First-principles data

Au4 Mg4 Y3 (Immm)
functional: r2SCAN
atomic volume: 22.3 Å^3/atom

Ce1 Li1 O1 S1 (P4/nmm)
functional: r2SCAN
minimum Ce–O interatomic distance: 2.34 angstrom
minimum Li–S interatomic distance: 2.44 angstrom

Ca2 Ge3 Mn1 Pt4 (P4̄m2)
functional: r2SCAN
average Bader volume of Ca: 13.4 Å^3
average Bader volume of Mn: 12.7 Å^3
average Bader volume of Pt: 24.6 Å^3
average Bader volume of Ge: 16.4 Å^3

B8 Ba4 Br3 Ga2 Na1 O18 (P4₂nm)
functional: r2SCAN
splitting of the top two valence bands: 0.00 eV

WRhIr4 (Cmmm)
functional: r2SCAN
N(EF) including spin-orbit coupling: 0.61 per eV per atom
E_coh with spin-orbit coupling: 6.63 eV/atom

Cr2 Ni1 O4 (Ima2)
functional: HSE06
theoretical direct band gap: 3.71 eV
measured: Cr2 Ni1 O4 (spinel, Fd-3m): optical gap = 1.8 eV (ceramic, 298 K, UV-Vis absorption)

Al1 Co1 Zr4 (P4/mcc)
functional: r2SCAN
mean Co spin magnetic moment including the spin polarization it induces: 0.27 μ_B

Cr1 Mn1 Pt6 (P6̄m2)
functional: r2SCAN
Pt–Pt nearest-neighbor distance: 2.73 angstrom
minimum Cr–Pt interatomic distance: 2.75 angstrom
minimum Mn–Pt interatomic distance: 2.75 angstrom

Cl3 In1 Na1 (R3)
functional: HSE06
theoretical band gap Eg: 3.43 eV

La1 O3 Sc1 (I4/mcm)
functional: r2SCAN
density: 5.84 g/cm³
measured: La1 O3 Sc1 (perovskite, Pnma): density = 5.786 g/cm³ (from unit-cell volume)

N1 W1 (Cm)
functional: r2SCAN
W 5d contribution to N(EF) in states per eV per W atom: 0.15
N 2p contribution to N(EF) in states per eV per N atom: 0.039

Ag1 Al7 Ca2 (P4̄m2)
functional: r2SCAN
occupation n_4d per Ag atom: 9.7
mean energy of the filled silver 4d states measured from the Fermi level: -5.60 eV
occupation n_3p per Al atom: 2.5
mean energy of the filled aluminum 3p states measured from the Fermi level: -3.07 eV

YCuMo2O8 (P1)
functional: r2SCAN
elastic stiffness constant C44: 57.0 GPa
elastic stiffness constant C55: 53.9 GPa
elastic stiffness constant C66: 55.7 GPa
elastic stiffness constant C14: 13.0 GPa
elastic stiffness constant C15: 19.7 GPa
elastic stiffness constant C16: -8.1 GPa

Eu1 F6 Fr2 Rb1 (Fm3̄m)
functional: r2SCAN
abs(m_spin) on Eu (SOC): 5.84 μ_B
net μ_spin (SOC): 5.97 μB per formula unit

Ag5 Bi1 Se4 (Immm)
functional: r2SCAN
mh* (∥ a): 0.14 m0
mh* along b: 1.0 m0
hole effective mass along [001]: 20 m0

CsRbMgF4 (I4mm)
functional: HSE06
theoretical band gap Eg: 8.23 eV

Co1 Fe5 Rh2 (I4/mmm)
functional: r2SCAN
CIELAB lightness L*: 79
CIELAB a* (+ red, − green): -1
b*: -2
C* (CIELAB color): 2

Pd2 Rh1 Sc5 (Pbam)
functional: r2SCAN
Sc 3d contribution to N(EF) in states per eV per Sc atom: 0.68
Rh 4d contribution to N(EF) in states per eV per Rh atom: 0.16
Pd 4d contribution to N(EF) in states per eV per Pd atom: 0.13

La2AuSi (P21/m)
functional: r2SCAN
minimum Au–Si interatomic distance: 2.80 angstrom
minimum La–Au interatomic distance: 3.16 angstrom
minimum La–Si interatomic distance: 3.18 angstrom

Ca5(PO4)3F (P63/m)
functional: r2SCAN shifted to the HSE06 gap
E_onset (direct absorption, α = 1/μm): 8.19 eV
theoretical absorption threshold measured from the band-gap energy: 0.71 eV
E_onset (direct absorption, α = 10/μm): 8.48 eV
direct optical absorption coefficient α at λ = 589 nm: 0.00 per μm
ideal solar conversion efficiency of a 0.5 micron thick PV cell without phonon-assisted absorption: 0.0 %

Sc3Ni2Ge3 (Cmcm)
functional: r2SCAN
average Bader volume of Sc: 11.4 Å^3
average Bader volume of Ni: 16.3 Å^3
average Bader volume of Ge: 21.5 Å^3

Co1 Ge2 Ho1 (Cmcm)
functional: r2SCAN
minimum Co–Ge interatomic distance: 2.23 angstrom
minimum Ho–Ge interatomic distance: 3.07 angstrom

Ag1 Am1 Cs2 I6 (Fm3̄m)
functional: r2SCAN+rVV10
minimum Ag–I interatomic distance: 2.97 angstrom
minimum Am–I interatomic distance: 3.06 angstrom
minimum Cs–I interatomic distance: 4.26 angstrom

CaZrIr2Al (I-4m2)
functional: r2SCAN
average partial charge on calcium by Bader partitioning: 1.42 e
average partial charge on zirconium by Bader partitioning: 1.55 e
average partial charge on iridium by Bader partitioning: -2.35 e
average partial charge on aluminum by Bader partitioning: 1.73 e

La1 Na1 O6 Te2 (C2/c)
functional: r2SCAN
minimum Te–O interatomic distance: 1.88 angstrom
minimum Na–O interatomic distance: 2.26 angstrom
minimum La–O interatomic distance: 2.46 angstrom

Sc2TiIr3 (P4/mmm)
functional: r2SCAN
occupation n_3d per Sc atom: 1.9
mean energy of the filled scandium 3d states measured from the Fermi level: -2.97 eV
occupation n_3d per Ti atom: 2.8
mean energy of the filled titanium 3d states measured from the Fermi level: -3.44 eV
occupation n_5d per Ir atom: 8.0
mean energy of the filled iridium 5d states measured from the Fermi level: -3.35 eV

B3 Ba2 O9 Sc1 Zn1 (P1̄)
functional: r2SCAN
splitting of the top two valence bands: 0.00 eV

LaCuIn (P-62m)
functional: r2SCAN
elastic stiffness constant C11: 97.8 GPa
elastic stiffness constant C12: 36.6 GPa
elastic stiffness constant C13: 58.1 GPa
elastic stiffness constant C33: 103 GPa
elastic stiffness constant C44: 41.5 GPa

In2 Pd2 Sc1 (R3̄m)
functional: r2SCAN
average partial charge on scandium by Bader partitioning: 1.57 e
average partial charge on palladium by Bader partitioning: -0.89 e
average partial charge on indium by Bader partitioning: 0.10 e

Fe4CoSi (P4/mmm)
functional: r2SCAN
logarithmic derivative of the magnetic moment with respect to volume: 0.86
bulk modulus under hydrostatic loading: 193 GPa

Br1 K3 O1 (Pm3̄m)
functional: r2SCAN+rVV10
average partial charge on potassium by Bader partitioning: 0.79 e
average partial charge on oxygen by Bader partitioning: -1.52 e
average partial charge on bromine by Bader partitioning: -0.86 e

Cs2LiInAs2 (Ibam)
functional: r2SCAN+rVV10
electron effective mass: 0.59 m0